initially clean amorphous HfO2 with 7.5 O atoms per nm² each replaced by 2 Cl (A = 1.20 nm² per surface cell) was studied in r²SCAN+rVV10 (remark: a rebuilt layer, which a real surface needn't reach; one patch of a glass that a learned potential made; the slab may be too thin), where its mean Bader charge before the modification (surface Hf bonded to 2 Cl of the added atoms) equals 2.65 e, its mean Bader charge after the modification (surface Hf bonded to 2 Cl of the added atoms) equals 2.63 e, its mean length of the intact back bonds to O before the modification (surface Hf bonded to 2 Cl of the added atoms) equals 2.069 Å and its mean length of the intact back bonds to O after the modification (surface Hf bonded to 2 Cl of the added atoms) equals 2.067 Å. Within r²SCAN+rVV10, GaN(0001), with OH on three in four of the top Ga atoms and H2O on the rest, after adsorbing 1.9 HF per nm² (1.05 nm² cell) (remark: the polar slab has an unscreened field; the starting surface has a lower form) is found to have a mean Bader charge before the modification (surface Ga bonded to 1 F of the added atoms) of 1.74 e, a mean Bader charge after the modification (surface Ga bonded to 1 F of the added atoms) of 1.78 e, a mean length of the intact back bonds to N before the modification (surface Ga bonded to 1 F of the added atoms) of 1.949 Å and a mean length of the intact back bonds to N after the modification (surface Ga bonded to 1 F of the added atoms) of 1.932 Å. Within r²SCAN+rVV10, bare Al(100) following hydrogen adsorption, 18.9 × 10¹⁴ cm⁻² H added (A = 1.27 nm² per surface cell) is found to have a mean Bader charge before the modification (surface Al bonded to 3 H of the added atoms) of 0.00 e, a mean Bader charge after the modification (surface Al bonded to 3 H of the added atoms) of 1.42 e, a mean length of the intact back bonds to Al before the modification (surface Al bonded to 3 H of the added atoms) of 2.839 Å and a mean length of the intact back bonds to Al after the modification (surface Al bonded to 3 H of the added atoms) of 2.831 Å. hydroxylated wurtzite ZnO(0001) with 5.6 bridging OH per nm², in which 1.8 OH per nm² have been swapped for Br (A = 1.08 nm² per surface cell) was studied in r²SCAN+rVV10 (remark: a rebuilt layer, which a real surface needn't reach; the polar slab has an unscreened field), where its mean Bader charge before the modification (surface Zn bonded to 1 Br of the added atoms) equals 1.32 e, its mean Bader charge after the modification (surface Zn bonded to 1 Br of the added atoms) equals 1.25 e, its mean length of the intact back bonds to O before the modification (surface Zn bonded to 1 Br of the added atoms) equals 2.022 Å and its mean length of the intact back bonds to O after the modification (surface Zn bonded to 1 Br of the added atoms) equals 1.992 Å. initially bare Si(100), with buckled dimers (p(2×2)), after adsorbing 8.5 Br per nm² (1.18 nm² cell) was studied in r²SCAN+rVV10 (remark: a rebuilt layer, which a real surface needn't reach), where its mean Bader charge before the modification (lifted surface Si bonded to 3 Br of the added atoms) equals -0.36 e and its mean Bader charge after the modification (lifted surface Si bonded to 3 Br of the added atoms) equals 1.91 e. AlN(10-10), with one OH on each top Al and one H on each top N, after adsorbing 1.1 HF per nm² (A = 0.93 nm² per surface cell) was studied in r²SCAN+rVV10 (remark: a rebuilt layer, which a real surface needn't reach; the starting surface has a lower form), where its mean Bader charge before the modification (lifted surface N bonded to 1 H of the added atoms) equals -2.09 e and its mean Bader charge after the modification (lifted surface N bonded to 1 H of the added atoms) equals -1.13 e. initially bare a-Al2O3 with 14.4 HCl adsorbed per nm² (A = 1.11 nm² per surface cell) was studied in r²SCAN+rVV10 (remark: a rebuilt layer, which a real surface needn't reach; one patch of a glass that a learned potential made), where its mean Bader charge before the modification (lifted surface Al bonded to 3 Cl of the added atoms) equals 2.58 e, its mean Bader charge after the modification (lifted surface Al bonded to 3 Cl of the added atoms) equals 2.50 e, its mean length of the intact back bonds to O before the modification (lifted surface Al bonded to 3 Cl of the added atoms) equals 1.761 Å and its mean length of the intact back bonds to O after the modification (lifted surface Al bonded to 3 Cl of the added atoms) equals 1.816 Å. Within r²SCAN+rVV10, a rearranged form of amorphous InGaZnO4 with OH, after adsorbing 6.9 HCl per nm² (1.16 nm² cell) (remark: a rebuilt layer, which a real surface needn't reach; one patch of a glass that a learned potential made) is found to have a mean Bader charge before the modification (surface O bonded to 1 H of the added atoms) of -1.29 e, a mean Bader charge after the modification (surface O bonded to 1 H of the added atoms) of -1.29 e, a mean length of the intact back bonds to Ga, In, Zn before the modification (surface O bonded to 1 H of the added atoms) of 1.899 Å and a mean length of the intact back bonds to Ga, In, Zn after the modification (surface O bonded to 1 H of the added atoms) of 1.959 Å. Within r²SCAN+rVV10, TiN(100), initially unterminated, after 2.8 N/nm² were exchanged for 2 O each (A = 0.71 nm² per surface cell) (remark: a rebuilt layer, which a real surface needn't reach) is found to have a mean Bader charge before the modification (surface Ti bonded to 1 O of the added atoms) of 1.82 e, a mean Bader charge after the modification (surface Ti bonded to 1 O of the added atoms) of 1.84 e, a mean length of the intact back bonds to N before the modification (surface Ti bonded to 1 O of the added atoms) of 2.095 Å and a mean length of the intact back bonds to N after the modification (surface Ti bonded to 1 O of the added atoms) of 2.077 Å. the surface formed by adsorbing HF on bare GaAs(110) at an areal density of 6.7 nm⁻² (A = 1.35 nm² per surface cell) was studied in r²SCAN+rVV10, where its mean Bader charge before the modification (surface Ga bonded to 1 F of the added atoms) equals 0.68 e, its mean Bader charge after the modification (surface Ga bonded to 1 F of the added atoms) equals 1.18 e, its mean length of the intact back bonds to As before the modification (surface Ga bonded to 1 F of the added atoms) equals 2.416 Å and its mean length of the intact back bonds to As after the modification (surface Ga bonded to 1 F of the added atoms) equals 2.433 Å. (0001)-oriented α-quartz SiO2 with 2 Cl in place of each of 0.7 O atoms per nm² of its originally bare, siloxane-bridged surface (A = 1.44 nm² per surface cell) was studied in r²SCAN+rVV10, where its mean Bader charge before the modification (surface Si bonded to 1 Cl of the added atoms) equals 3.35 e, its mean Bader charge after the modification (surface Si bonded to 1 Cl of the added atoms) equals 3.30 e, its mean length of the intact back bonds to O before the modification (surface Si bonded to 1 Cl of the added atoms) equals 1.609 Å and its mean length of the intact back bonds to O after the modification (surface Si bonded to 1 Cl of the added atoms) equals 1.606 Å. Within r²SCAN+rVV10, initially bare InP(110), after adsorbing 10.9 Cl per nm² (1.47 nm² cell) (remark: a rebuilt layer, which a real surface needn't reach) is found to have a mean Bader charge before the modification (lifted surface P bonded to 2 Cl of the added atoms) of -0.82 e and a mean Bader charge after the modification (lifted surface P bonded to 2 Cl of the added atoms) of 1.03 e.